Computed values

Crystal; Space group; Case; Method; Remark; Result
diffusion of the interstitial N in bulk MnP-type NiSi; -; -; RPBE; not checked against measurements; migration barrier 0.73 eV
amorphous Ga-Zn oxide (Ga:Zn = 1:5); -; "O atom (bonded to 2 Ga and 1 Zn; 3.36 Å from the defect) at an O vacancy (charge 0; the missing O was bonded to 1 Ga and 3 Zn; nearest metals Zn at 1.6 Å, Ga at 1.6 Å, Zn at 2.4 Å, Zn at 2.4 Å and Ga at 3.2 Å)"; LAK on r2SCAN geometries; "such values missed their lab check; a learned potential made the glass"; quadrupole coupling C_Q of ¹⁷O 4.32 MHz
HfO₂(-111) (monoclinic, fluorinated, 18.3 F/nm²); -; one impact of a neutral 75 eV Ar atom, along the surface normal, aimed 0.1 Å off the outermost atom (F), line of flight 0.08 Å from F located 1.8 Å above the top and 0.69 Å from Hf at the top, substrate at 0 K; RPBE molecular dynamics; "not checked against measurements; the slab relaxed to another structure in this functional; one trajectory, not a mean"; "number of the slab's bonds left broken (between the atoms that remain, after relaxing) 28; number of new bonds in the slab (between the atoms that remain, after relaxing) 14"
c-In₂O₃; -; magnesium incorporated on the indium sublattice neighboring a vacancy on the indium sublattice, at In sites with 6 O neighbors (average 2.18 Å) and 6 O neighbors (average 2.19 Å), spin moment 3 μB in the +1 charge state and 2 μB in the 0 charge state; HISS; the same atoms are lower as another defect; "mass-weighted displacement ΔQ between the charge states (+1/0) 3.16 amu^½ Å; largest displacement of an atom between the charge states (+1/0) 0.18 Å"
cubic PtAl₂; Fm-3m, No. 225; Ga solute, chemical potentials bounded by the elemental phases or spontaneous vacancy formation, competing compounds not considered; RPBE on r2SCAN geometries; the same calculation in r2SCAN missed its lab check; "equilibrium activation energy of diffusion by Al vacancies, from its most stable site (Pt-rich) 1.64 eV; equilibrium activation energy of diffusion by Al vacancies, from its most stable site (Al-rich) 3.81 eV"
luzonite Ga3AlAs4; P-43m; Ca on Al's site, an ordered alloy; DD-RSH-CAM; "not converged with the cell's size; this method missed its lab check on levels"; "zero phonon line (electron capture at charge 0) 1.62 eV; relaxation energy (electron capture at charge 0) 0.20 eV; mean phonon energy (electron capture at charge 0) 19 meV; lower bound on the Huang Rhys factor (electron capture at charge 0) 10.7; classical barrier to nonradiative capture (electron capture at charge 0) 2.49 eV; emission peak if radiative (electron capture at charge 0) 1.42 eV"
amorphous InZnO_x (In/Zn = 1/3); -; "Zn atom (bonded to 4 O; 4.00 Å from the defect) at an O vacancy (charge 0; the missing O was bonded to 2 In and 1 Zn; nearest metals In at 2.0 Å, In at 2.1 Å, Zn at 2.6 Å, Zn at 2.8 Å and Zn at 3.4 Å)"; LAK on r2SCAN geometries; "such values missed their lab check; a learned potential made the glass; it may ionize in a larger cell"; quadrupole coupling C_Q of ⁶⁷Zn 16.7 MHz
gas-phase ligand metathesis Hf(N(CH₃)₂)4 + Al(CH₃)₃ → Hf(N(CH₃)₂)3(CH₃) + Al(N(CH₃)₂)(CH₃)₂; -; -; PW6B95-D3(BJ)//ωB97X-D3(BJ); not checked against measurements; reaction enthalpy at 298 K 2.6 kJ/mol
a-In–Ga–Zn–O with cation ratio In:Ga:Zn = 3:2:1; -; "Zn atom (with a share of the trapped electrons; neighbours O at 1.94, 2.00 and 2.19 Å; nearest metal Ga at 2.53 Å; 1.48 Å from the defect) at an O vacancy (charge 0; the missing O was bonded to 1 In, 1 Ga and 1 Zn; nearest metals Zn at 1.5 Å, Ga at 1.7 Å, In at 2.5 Å, In at 3.1 Å and Ga at 3.4 Å)"; r2SCAN; "such values missed their lab check; a learned potential made the glass"; "quadrupole coupling C_Q of ⁶⁷Zn 24.3 MHz; field-gradient asymmetry η 0.72"
cubic BN (F-43m) with a 3.12% Be fraction on the B sublattice (2.7×10²¹ cm⁻³); -; periodic arrangement of neutral dopant atoms, cell size and shape as in the undoped r2SCAN bulk; r2SCAN; not checked against measurements; change from spin-orbit coupling in the Fermi level's depth in the band (undoped host with as many holes in rigid bands) 0.007 eV
GaN; -; lithium incorporated on the gallium sublattice, charge -2, C3v symmetry, local vibrational mode: the 2nd highest of 7, mostly of atoms other than the defect's Li; PBEsol at r2SCAN's lattice; may lie within the host's longitudinal optical band; harmonic wavenumber 726 cm-1
bare β-Ga₂O₃ (010) surface; -; "surface Ga atom (bonded to 3 O, and to Cl of the adsorbate; 0.1 Å above the adsorbate-free surface's top heavy atom; Ga-O 1.82 to 1.91 Å, Ga-adsorbate Cl 2.22 Å) beside reacted HfCl4 (split into Cl3Hf (on Ga and O) and Cl (on Ga)), θ = 0.73 nm⁻²"; HSE06 ΔSCF on r2SCAN+rVV10 geometries; "its lab check passed, but had no case like this; the surface is metastable, as it has a lower form; its calibration, in a metal, may not carry over; other products may be lower"; core-level Ga 2p3/2 binding energy (from the vacuum level of the adsorbate-free surface, calibrated to one measured line) 1123.91 eV
cubic In₃AlAs₄; P-43m, No. 215; silver incorporated on the indium sublattice, alloy with an ordered atomic arrangement; HSE06; a charge may not be stable; lowest stable charge -2 e
hydroxylated α-cristobalite SiO₂(101) (single silanols, 4.9 OH/nm²); -; "band of the bend of OH bonded to Si (mixed with the Si-O stretch of OH bonded to Si; motion of the slab's own bonds; the lower in wavenumber of 2 such; 2 modes per cell) at the reacting site after the step O-SiMe3* + AlCl3 → O-AlCl2* + SiMe3Cl (earlier: SiMe3(NMe2) binds at O-H and loses NMe2 as HNMe2), lateral cell size 1.6 nm²"; PBEsol; "not checked against measurements; the product may have lower forms"; infrared intensity (per cell, field normal to the surface) 0.3 km/mol
the aqueous oxidation of the In-Sb bond of In(OH)2(H2O)-SbH2 (a cluster model of InSb) by Br2; -; 3 further explicit waters, etchant at 1 mol/L, multistep oxidation; ωB97M-V/SMD//B3LYP-D4; "this method missed its lab check; no saddle was found, so a constrained structure stands in for it; includes the metal's uptake of water; the metal may hold too few waters"; "electronic energy of the first transition state relative to the separated reactants (Sb-Br forms and Br-Br breaks) -59.7 kJ/mol; electronic energy of the second transition state relative to the separated reactants (Sb-O forms) -263.1 kJ/mol"
substitutional Sn on an Zn site near the amorphous Al₂O₃/amorphous InGaZn₄O₇ interface; -; interface 2, depth 2.7 Å into a-InGaZn₄O₇, 4 oxygen neighbors; HSE06; one site in one model; "net spin moment (charge state 0) 0.00 μB; length of the Sn atom's shortest bond, to O (charge state 0) 2.030 Å; intrinsic atomic orbital (IAO) charge of the Sn atom (charge state 0) 0.92 e"
uncovered (110) face of tungsten; -; "surface W atom (bonded to 10 W, and to 2 Cl of the adsorbate; 0.1 Å above the adsorbate-free surface's top heavy atom) beside reacted InCl3 (split into In (on W) and 3 × Cl (on W)), θ = 0.88 nm⁻²"; RPBE ΔSCF on r2SCAN+rVV10 geometries; "its lab check passed, but had no case like this; other products may be lower"; "core-level W 4f7/2 binding energy (from the Fermi level, calibrated to one measured line) 31.37 eV; core-level W 4f7/2 binding-energy shift (relative to the substrate's own line) -0.02 eV"
O/Al(111) at a coverage of 1.2 atoms/nm²; -; recoil ejection of AlO from the surface, kick along the outward normal to the group AlO as a whole with ligands that it shared with its neighbours, which has 9 Al-Al and 2 O-Al bonds to the surface and whose Al lies 0.76 Å below the highest atom, 0.83 nm² cell at 0 K; r2SCAN molecular dynamics; not checked against measurements; "outward kinetic energy left to the AlO once it has escaped (estimated after a recoil of 11.1 eV) 1.37 eV; outward kinetic energy left to the AlO once it has escaped (estimated after a recoil of 12.08 eV) 3.14 eV"
reaction Mo(CH2CHCH2)Cp(CO)2* + H* → MoCp(CO)2* + CH3CHCH2* on Mo(110) precovered with 4.6 H per nm²; -; simulation cell of 1.75 nm² in the surface plane; rev-vdW-DF2; "this method missed its lab check on clean surfaces' barriers; a bond is so stretched that an adsorbate may be little more than its pieces; an adsorbed state may be short-lived; a lower path, on which other bonds change too, may exist; the barrier may be too low, as DFT didn't follow the whole path; DFT didn't follow the whole path"; activation barrier from the separately adsorbed reactants 1.05 eV
amorphous GaZnO_x (Ga/Zn = 1/1); -; "Zn atom (with a share of the trapped electrons; neighbours O at 2.03, 2.09 and 2.36 Å; nearest metal Zn at 2.40 Å; 2.82 Å from the defect) at an O vacancy holding one H (charge -1; as H on metal; the missing O was bonded to 2 Ga and 2 Zn; nearest metals Ga at 1.7 Å, Zn at 2.1 Å, Ga at 2.3 Å, Zn at 2.4 Å and Zn at 2.8 Å)"; LAK on r2SCAN geometries; "such values missed their lab check; a learned potential made the glass; it may ionize in a larger cell; metals trap two of the electrons"; "quadrupole coupling C_Q of ⁶⁷Zn 38.8 MHz; field-gradient asymmetry η 0.36"
scission of surface-bound Rh(CH₂CHCH₂)(CO)₂ into surface-bound Rh(CO)₂ and CH₂CHCH₂ on Rh(111); -; -; harmonic transition-state theory on rev-vdW-DF2; "this method missed its lab check on barriers; a ligand is bound by another atom than usual; DFT didn't follow the whole path"; log10 of the backward rate constant in s⁻¹ (300 °C, per site at unit coverages) 6.9
AlN; -; beryllium incorporated on the aluminum sublattice neighboring titanium incorporated on the aluminum sublattice, charge +1, spin 1/2, about Cs symmetry, nucleus: Be with 3 N at 1.70 to 1.78 Å, part of the defect, 2.56 Å from the atom with the most spin; DD-PBE0 on HSE06 geometries; -; "isotropic ⁹Be hyperfine coupling a 1.77 MHz; axial ⁹Be hyperfine coupling b (A∥ = a + 2b) -0.64 MHz; quadrupole coupling eQVzz/h of ⁹Be 1.95 MHz; net spin on the atom (in its Voronoi cell) 0.010 electrons"
heterostructure of monolayer WSe₂ on polar monolayer CuBiP₂Se₆; -; (2×2)/(1×1) supercell, lattice mismatch taken up by the polar layer, its dipole and Cu side facing WSe₂; rev-vdW-DF2; "not checked against measurements; sensitive to the choice of valence shells"; "interlayer binding energy 18.39 meV/Å²; interlayer spacing between the facing atomic planes 3.310 Å"
amorphous InGaZnO4; -; "O atom (bonded to 2 Ga and 1 Zn; to 3 Ga and 1 Zn without the defect; 2.66 Å from the defect) at an O vacancy holding one H (charge -1; as H on metal; the missing O was bonded to 1 In, 2 Ga and 1 Zn; nearest metals Zn at 1.9 Å, Ga at 1.9 Å, In at 2.5 Å, Ga at 2.9 Å and Ga at 3.1 Å)"; r2SCAN; "not checked against measurements; a learned potential made the glass; it may ionize in a larger cell; metals trap two of the electrons, and in HSE06 such forms are almost never as stable as charge +1; includes a lasting rearrangement of the glass; without the cell's charged background, about 0.2 eV higher per unit of positive charge; with the core hole its sign may differ"; "initial-state O 1s binding-energy shift (relative to its element's mean in the defect-free film) -0.22 eV; initial-state O 1s binding-energy shift (relative to the same atom without the defect) -0.39 eV"
clean 2×1-reconstructed Si(001) surface; -; "band of the Ge-H stretch of GeH2 bonded to C and Si (the lower in wavenumber of 2 such; one mode per cell) at the reacting site after the step GeH3CH3(g) → GeH2CH3* + H* (at the two atoms of one dimer (bare Si and bare Si)), lateral cell size 2.4 nm²"; PBEsol; "not checked against measurements; the product may have lower forms"; infrared intensity (per cell, field normal to the surface) 1.7 km/mol
hexagonal BN; -; magnesium incorporated on the boron sublattice, at the measured lattice, charge +1, spin 1, about C3v symmetry, nucleus: N with 3 B at 1.44 to 1.45 Å, 2.42 Å from the atom with the most spin, mean of 6 alike; r2SCAN on HSE06 geometries; -; "quadrupole coupling eQVzz/h of ¹⁴N 0.22 MHz; net spin on the atom (in its Voronoi cell) 0.042 electrons"
cubic Ga₃AlP₄; P-43m, No. 215; tungsten interstitial defect, alloy with an ordered atomic arrangement; DD-RSH-CAM; -; "distance from the W atom to its nearest neighbour, Ga (charge +3) 2.63 Å; distance from the W atom to its nearest neighbour, Ga (charge +2) 2.57 Å; distance from the W atom to its nearest neighbour, Al (charge +1) 2.57 Å; distance from the W atom to its nearest neighbour, Ga (charge 0) 2.54 Å"
cubic Ni₃Si; Pm-3m, No. 221; Inᵢ diffusion; optB86b-vdW on r2SCAN geometries; "not checked against measurements; a lower, disordered structure isn't counted"; "migration barrier (in all three dimensions) 1.91 eV; solution energy at the highest saddle (against bulk In) 6.63 eV"
orthorhombic Rh₂Si; Pnma, No. 62; Co₂Si-type, b < a < c, uniaxial tension along [001], all other stress components relaxed; r2SCAN; -; stiffness of the softest long-wavelength acoustic wave (at 10% tensile strain) 14.8 GPa
an O vacancy near the interface of SiO2 on relaxed Si0.25Ge0.75(001); -; 4.4 Å into the amorphous SiO2 from interface 2, at a site bonded to 2 Si; HISS; "one site in one model; shallow levels aren't counted"; stable charge across the gap of Si0.25Ge0.75 0.00 e
HfO₂ on Si(001) with an interfacial SiO₂ layer; -; "O atom (bonded to 2 Si at 1.65 to 1.66 Å with an angle of 142°; 5.8 Å from the defect's centre; 0.1 Å into the Si from the Si/SiO2 interface at the channel's upper face) at interstitial H (charge 0; spin moment 1 μB; 1.4 Å into the amorphous SiO2 from the Si/SiO2 interface at the channel's upper face) in a stack"; HSE06 ΔSCF; "atoms' shifts narrowly missed their lab check; one small model of the interface; the mean of any spin-split line; includes this model's interface dipole"; core-level O 1s binding-energy shift (relative to the mean line inside the amorphous SiO2 on the channel's upper face without the defect) -1.01 eV
CH₃NCH₂ on Co/Si-terminated CoSi₂(110); -; -; rev-vdW-DF2; this method missed its lab check on binding energies; "harmonic free energy of adsorption at 10 Pa (200 °C) -0.55 eV; harmonic free energy of adsorption at 10 Pa (300 °C) -0.28 eV; harmonic free energy of adsorption at 10 Pa (400 °C) -0.02 eV"